{"compound": "rubidium auride (RbAu)", "space_group": "Cmcm, No. 63", "method": "r2SCAN+rVV10", "calculated Kane energy of the transition across the least direct gap [eV]": 0.93, "calculated height of the onset of absorption above the band gap [eV]": 0.04}
{"compound": "CuSe3Br", "space_group": "Pmna, No. 53", "method": "r2SCAN+rVV10", "calculated Kane energy of the transition across the least direct gap [eV]": 0.00}
{"compound": "LiBe2AlC2", "space_group": "R3m, No. 160", "method": "r²SCAN", "calculated Kane energy of the transition across the least direct gap [eV]": 0.01}
{"compound": "CaSnSiS4", "space_group": "Pnma, No. 62", "system": "gap: HSE06, wavelength: 589, thickness: 500", "method": "r²SCAN", "calculated Kane energy of the transition across the least direct gap [eV]": 0.08}
{"compound": "Rb2MgCdSb2", "space_group": "P-6m2, No. 187", "method": "r2SCAN+rVV10", "calculated Kane energy of the transition across the least direct gap [eV]": 10.53}
{"compound": "Ca3SnH2", "space_group": "Cmcm, No. 63", "method": "r²SCAN", "calculated Kane energy of the transition across the least direct gap [eV]": 0.00, "calculated height of the onset of absorption above the band gap [eV]": 0.68}
{"compound": "SrHgTi2O6", "space_group": "P4_2/nmc, No. 137", "method": "r²SCAN", "calculated Kane energy of the transition across the least direct gap [eV]": 0.00}
{"compound": "Na2Lu2B2TeO10", "space_group": "P21/c", "method": "r²SCAN", "calculated Kane energy of the transition across the least direct gap [eV]": 0.00}
{"compound": "LiMoSbO6", "space_group": "Pbcn, No. 60", "method": "r²SCAN", "calculated Kane energy of the transition across the least direct gap [eV]": 0.00}
{"compound": "antimony selenobromide (SbSeBr)", "space_group": "Pnma, No. 62", "method": "r2SCAN+D4", "calculated Kane energy of the transition across the least direct gap [eV]": 0.20}
{"compound": "BaSnH", "space_group": "P2_1/m, No. 11", "system": "gap: G0W0, wavelength: 1064, thickness: 500", "method": "r²SCAN", "calculated Kane energy of the transition across the least direct gap [eV]": 0.02}
{"compound": "LiGe2N3", "space_group": "Cmc2_1, No. 36", "method": "r2SCAN+rVV10", "calculated Kane energy of the transition across the least direct gap [eV]": 3.59}
{"compound": "KCuTe", "space_group": "P6_3/mmc, No. 194", "method": "r2SCAN+rVV10", "calculated Kane energy of the transition across the least direct gap [eV]": 5.22}
{"compound": "NaBaSb", "space_group": "P-62m, No. 189", "method": "r2SCAN+rVV10", "calculated Kane energy of the transition across the least direct gap [eV]": 1.24}
{"compound": "Ca2RhH5", "space_group": "I4mm, No. 107", "method": "r²SCAN", "calculated Kane energy of the transition across the least direct gap [eV]": 0.75, "calculated height of the onset of absorption above the band gap [eV]": 0.01}
{"compound": "Na2GeAs2", "space_group": "Ibam, No. 72", "method": "r2SCAN+rVV10", "calculated Kane energy of the transition across the least direct gap [eV]": 0.00, "calculated height of the onset of absorption above the band gap [eV]": 0.69}
{"compound": "NaCuO", "space_group": "Cmcm", "method": "r²SCAN", "calculated Kane energy of the transition across the least direct gap [eV]": 0.82}
{"compound": "LiAlC", "space_group": "R-3m, No. 166", "method": "r²SCAN", "calculated Kane energy of the transition across the least direct gap [eV]": 0.00}
{"compound": "thorium tetrachloride (ThCl4)", "space_group": "I4_1/a, No. 88", "method": "r2SCAN+rVV10", "calculated Kane energy of the transition across the least direct gap [eV]": 0.00}
{"compound": "LiMg2TcN4", "space_group": "Cmc2_1, No. 36", "method": "r²SCAN", "calculated Kane energy of the transition across the least direct gap [eV]": 0.21}
{"compound": "InSCl", "space_group": "R3m, No. 160", "method": "r2SCAN+rVV10", "calculated Kane energy of the transition across the least direct gap [eV]": 4.26, "calculated height of the onset of absorption above the band gap [eV]": 0.15}
{"compound": "B4 zinc oxide", "method": "r2SCAN+rVV10", "calculated Kane energy of the transition across the least direct gap [eV]": 3.15}
{"compound": "BaAs2", "space_group": "P21/c", "method": "r2SCAN+rVV10", "calculated Kane energy of the transition across the least direct gap [eV]": 0.34}
{"compound": "SnSbSF3", "space_group": "Pm, No. 6", "method": "r²SCAN", "calculated Kane energy of the transition across the least direct gap [eV]": 0.77}
{"compound": "monoclinic GeP", "space_group": "C2/m", "method": "r2SCAN+rVV10", "calculated Kane energy of the transition across the least direct gap [eV]": 0.56}
{"compound": "demicheleite-(I) (bismuth sulfoiodide)", "method": "r2SCAN+rVV10", "calculated Kane energy of the transition across the least direct gap [eV]": 1.19, "calculated height of the onset of absorption above the band gap [eV]": 0.03}
{"compound": "Li2BaS2", "space_group": "I4/mmm", "method": "r2SCAN+rVV10", "calculated Kane energy of the transition across the least direct gap [eV]": 0.00}
{"compound": "Sb2O2ICl", "space_group": "C2/m, No. 12", "method": "r²SCAN", "calculated Kane energy of the transition across the least direct gap [eV]": 0.00}
{"compound": "CuPN2", "space_group": "I-42d, No. 122", "method": "r²SCAN", "calculated Kane energy of the transition across the least direct gap [eV]": 0.00}
{"compound": "monoclinic NiP2", "space_group": "C2/c", "method": "r²SCAN", "calculated Kane energy of the transition across the least direct gap [eV]": 2.13, "calculated height of the onset of absorption above the band gap [eV]": 0.05}
{"compound": "Br2ClF", "space_group": "P2_1/m, No. 11", "method": "r2SCAN+rVV10", "calculated Kane energy of the transition across the least direct gap [eV]": 0.01}
{"compound": "CaZn2N2", "space_group": "P-3m1, No. 164", "method": "r2SCAN+rVV10", "calculated Kane energy of the transition across the least direct gap [eV]": 4.23}